DFT results

Task: estimate the HSE06 result for the point defect Bi_{Sb} in Sc2SbSe [#187] (1 out of 12).
Answer: density of electronic states g(E) within roughly 0.4 eV on either side of the Fermi level 0.365 states/eV per atom

Q: What does HSE06 give for a (100)-oriented strontium trisulfide surface [#41] (13.5 Å slab)?
A: The calculated minimum direct energy gap is 2.194 eV.

Q: What does r²SCAN give for a (100)-oriented La2ScTe2S2 surface [#139] (9.5 Å slab)?
A: The density of electronic states g(E) within roughly 0.2 eV on either side of the Fermi level is 0.676 states/eV per atom.

Q: What does PBEsol give for Cd5Zn5S8Se2 [Cm]?
A: The calculated widest band gap in the vicinity of the Fermi level is 1.094 eV and the calculated occupied-unoccupied gap is 1.094 eV.

Task: estimate the PET-OMat-S (machine-learned potential) result for YSc8 [I4/mmm].
Answer: Voigt–Reuss–Hill shear modulus 20.30 GPa, VRH-averaged elastic modulus E 53.23 GPa, C11 81.31 GPa, C12 19.68 GPa, C13 40.12 GPa and C33 60.46 GPa

Q: What does HSE06+D3 give for Te substituting for Br in ZrSe2Br2 [C2/m] (1 in 12)?
A: The calculated widest band gap in the vicinity of the Fermi level is 1.214 eV, the calculated occupied-unoccupied gap is 1.214 eV, the total magnetic moment per cell is 1 μB and the highest spin moment of any atom is 0.558 μB.

Task: estimate the HSE06 result for the point defect Cu_{Ag} in Mg13Ag2 [#2] (1 out of 6).
Answer: density of electronic states g(E) within roughly 0.4 eV on either side of the Fermi level 0.311 states/eV per atom

Q: What does r²SCAN give for Li14Cu2O9 [P-3]?
A: The density is 2.738 g/cm3, the mean nearest-neighbour distance is 1.905 angstrom, the lattice constant a is 5.686 angstrom, the lattice constant c is 7.975 angstrom and the Cu–neighbour distance averaged over the 4 closest atoms is 1.952 angstrom.

Q: What does OFR2 give for Ta2Co3Ru [#166] (remark: doubtful: it includes the strain energy of another functional's geometry)?
A: The excess enthalpy over a mechanical mixture of Fd-3m TaCo2 and Fd-3m TaRu2 is -3.654 meV per atom.

Q: What does PET-OMat-S (machine-learned potential) give for a (110)-oriented FeCoPt2 surface [#47] (8.7 Å slab)?
A: The E_surf is 1.7 J m⁻².

Task: estimate the r2SCAN+SOC result for Sr9LaPd4In2 [#1] (mid pair).
Answer: density of electronic states g(E) within roughly 0.4 eV on either side of the Fermi level 0.593 states/eV per atom

Task: estimate the PET-MAD-S 1.6 (machine-learned potential) result for Ti2V3Ir [#166].
Answer: Voigt–Reuss–Hill shear modulus 60.79 GPa, VRH-averaged elastic modulus E 162.4 GPa, C11 223.8 GPa, C12 115.6 GPa, C13 135.0 GPa and C33 276.9 GPa

Q: What does r²SCAN give for a (110)-oriented Y5Ir4Ni surface [#123] (9.4 Å slab)?
A: The density of electronic states g(E) within roughly 0.2 eV on either side of the Fermi level is 0.552 states/eV per atom.

Task: estimate the optPBE-vdW result for KOsF6 [R-3].
Answer: highest spin moment of any atom 2.193 μB

Q: What does PBEsol give for a (110)-oriented DyAl surface [#221] (10.1 Å slab)?
A: The calculated electronic band gap is 0.0 eV.

Task: estimate the r²SCAN result for the point defect V_{Te}[0] (6-fold site) in CsGdZnTe3 [#63] (36-atom supercell).
Answer: calculated widest band gap in the vicinity of the Fermi level 1.395 eV and calculated occupied-unoccupied gap 1.395 eV
In the lab, undoped CsGdZnTe3 (orthorhombic, Cmcm) shows a band gap of 2.12 eV (approximate).

Q: What does sX-LDA give for a (100)-oriented Ga3AlBAs5 surface [#44] (7.7 Å slab)?
A: The EA is 4.5 eV.

Task: estimate the SOGGA result for the point defect Mn_{Nb} in NbPdCu4 [#216] (1 out of 4).
Answer: density of electronic states g(E) within roughly 0.4 eV on either side of the Fermi level 0.515 states/eV per atom, spin polarization near EF -0.18 %, total magnetic moment per cell 4.177 μB and highest spin moment of any atom 3.932 μB

Task: estimate the r²SCAN result for a (001)-oriented TaW2 surface [#12] (12.1 Å slab).
Answer: density of electronic states g(E) within roughly 0.2 eV on either side of the Fermi level 0.642 states/eV per atom

Q: What does PET-OMAD-S (machine-learned potential) give for Sn2SiSe3S [Cm]?
A: The E_f is -0.4 eV/atom.

Task: estimate the r²SCAN result for a (100)-oriented La2Ag2O5 surface [#12] (18.4 Å slab).
Answer: mean nearest-neighbour distance 2.154 angstrom, distance between the top and bottom atomic planes of the slab 16.75 angstrom and shortest interatomic distance 2.058 angstrom

Task: estimate the r²SCAN result for the point defect H_{i}[0] in CrNi6Sb [#123] (32-atom supercell).
Answer: density of electronic states g(E) within roughly 0.4 eV on either side of the Fermi level 0.920 states/eV per atom, spin polarization near EF 31.60 %, total magnetic moment per cell 12.06 μB and highest spin moment of any atom 2.653 μB

Task: estimate the MEAM (force field) result for Cr3Mn4 [#139].
Answer: average volume per atom 12 Å³/atom

Task: estimate the rVV10 result for the point defect V_{Ta}[0] in HfTa2SnSe8 [#10] (36-atom supercell).
Answer: density of electronic states g(E) within roughly 0.4 eV on either side of the Fermi level 0.313 states/eV per atom